PET-OMat-S (machine-learned potential) gives IrCuAl2 [P4/mmm] (remark: without LO-TO splitting) a highest zone-center phonon of 370 cm⁻¹.
EAM (force field) predicts that CsCl-type NiAl ((111)-plane biaxial strain: +1.6%) (remark: without LO-TO splitting) has a highest zone-center phonon of 329 cm⁻¹.
PBE gives rhombohedral MgHfP2 [R-3m] (remark: without LO-TO splitting) a highest zone-center phonon of 336 cm⁻¹.
r²SCAN gives trigonal InAlN2 [P3m1] (remark: without LO-TO splitting) a highest zone-center phonon of 724 cm⁻¹.